Crystal	Functional	Remark	Activation barrier from the adsorbed reactant [eV]
the reaction SiCl3I* → SiCl2I* + Cl* on Si-terminated C54-TiSi2(111)	RPBE//rev-vdW-DF2	the reactant is unbound in this method, so this means little	0.80